First-principles data

At the rev-vdW-DF2//r2SCAN+rVV10 level, the reaction Zn(hfac)* + Hhfac(g) → Zn(hfac)2* + H* (on O) at a top Zn atom (originally bonded to 3 O) on pristine wurtzite ZnO(10-10) (simulation cell with a 1.34 nm² cross-section parallel to the surface) (remark: not checked against measurements; a state may be metastable; crowded by its periodic images) shows a ligand uptake energy (negative = exothermic) of -1.46 eV. According to r2SCAN+rVV10, the reaction In* + Hacac(g) → In(acac)* + H* (on O) at a top In atom (originally bonded to 5 O) on pristine bixbyite In2O3(111) surface (simulation cell with a 1.78 nm² cross-section parallel to the surface) (remark: not checked against measurements; a state may be metastable) has a ligand uptake energy (negative = exothermic) of -2.26 eV. At the r2SCAN+rVV10 level, the reaction Al* + F* + Sn(acac)2(g) → Al(acac)* + SnF(acac)(g) at a top Al atom (originally bonded to 3 O and 3 F) on α-Al2O3(0001) slab with a fluorinated surface holding 15.3 F per nm² (simulation cell with a 1.37 nm² cross-section parallel to the surface) (remark: not checked against measurements) shows a ligand uptake energy (negative = exothermic) of 1.40 eV. At the r2SCAN+rVV10 level, the reaction Ni(tfac)* + Cl* + Htfac(g) → Ni(tfac)2* + HCl(g) (tfac = trifluoroacetylacetonate) at a top Ni atom (originally bonded to 5 Cl) on NiCl2(10-14) (1.44 nm² cell) (remark: not checked against measurements) shows a ligand uptake energy (negative = exothermic) of 0.16 eV. According to rev-vdW-DF2//r2SCAN+rVV10, the reaction Hf(acnac)2* + Hacnac(g) → Hf(acnac)3* + H* (on O) (acnac = 4-iminopent-2-en-2-olate) at a top Hf atom (originally bonded to 5 O) on bare a-HfO2 (simulation cell with a 1.19 nm² cross-section parallel to the surface) (remark: not checked against measurements; a state may be metastable; crowded by its periodic images; one patch of a glass that a learned potential made) has a ligand uptake energy (negative = exothermic) of -1.21 eV. According to RPBE//r2SCAN+rVV10, the reaction Hf(NMe2)3* + F* + Ga(NMe2)3(g) → Hf(NMe2)4* + GaF(NMe2)2(g) at a top Hf atom (originally bonded to 6 F) on HfF4(100) surface (simulation cell with a 1.52 nm² cross-section parallel to the surface) (remark: not checked against measurements; a state may be metastable) has a ligand uptake energy (negative = exothermic) of -0.47 eV. According to r2SCAN+rVV10, the reaction Ti(CH3COO)3* + CH3COOH(g) → Ti(CH3COO)4* + H* (on O) at a top Ti atom (originally bonded to 5 O) on bare rutile-phase TiO2(110) slab (simulation cell with a 1.15 nm² cross-section parallel to the surface) (remark: not checked against measurements; a state may be metastable; crowded by its periodic images; sensitive to the slab's thickness) has a ligand uptake energy (negative = exothermic) of -0.87 eV. At the HSE06-D3(BJ)//r2SCAN+rVV10 level, the reaction Ga(CH3)2* + F* + CH4(g) → Ga(CH3)3* + HF(g) at the added Ga atom (originally bonded to 6 F) on (01-12) surface of GaF3 with one extra GaF3 unit (simulation cell with a 2.01 nm² cross-section parallel to the surface) (remark: not checked against measurements; a state may be metastable) shows a ligand uptake energy (negative = exothermic) of 1.87 eV. At the ωB97M-V//r2SCAN+rVV10 level, the reaction Al(CO)* + CO(g) → Al(CO)2* at the added Al atom (originally bonded to 5 F) on α-AlF3(01-12) with one added AlF3 unit (1.92 nm² cell) (remark: not checked against measurements; a state may be metastable) shows a ligand uptake energy (negative = exothermic) of -0.04 eV. At the r2SCAN+rVV10 level, the reaction Zr* + F* + SiCl4(g) → ZrCl* + SiFCl3(g) at a top Zr atom (originally bonded to 6 F) on ZrF4 in amorphous form (simulation cell with a 1.39 nm² cross-section parallel to the surface) (remark: not checked against measurements; one site of one small amorphous model) shows a ligand uptake energy (negative = exothermic) of -0.29 eV. At the r2SCAN+rVV10 level, the reaction Mg(HCOO)* + Cl* + HCOOH(g) → Mg(HCOO)2* + HCl(g) at a top Mg atom (originally bonded to 5 Cl) on MgCl2(10-14) surface (simulation cell with a 1.56 nm² cross-section parallel to the surface) (remark: not checked against measurements) shows a ligand uptake energy (negative = exothermic) of -0.20 eV. According to ωB97M-V//r2SCAN+rVV10, the reaction In(NMe2)* + F* + HNMe2(g) → In(NMe2)2* + HF(g) at a top In atom (originally bonded to 6 F) on InF3(01-12) surface (simulation cell with a 1.17 nm² cross-section parallel to the surface) (remark: not checked against measurements) has a ligand uptake energy (negative = exothermic) of 0.78 eV.